DFT results

WC run on Cs2RbInF4 (space group P2/m) finished: electron effective mass = 0.63 m₀
r²SCAN+D3(BJ) run on As1 Ca4 Cl1 Se2 (space group I4/mmm) (remark: doubtful) finished: electron effective mass = 0.41 m₀
optPBE-vdW run on Br6 Cs2 In1 Sc1 (space group R-3) (remark: doubtful) finished: electron effective mass = 1.30 m₀
HSE06 run on Ba2 Ni2 O7 S1 Sr4 (space group P-1) finished: electron effective mass = 1.32 m₀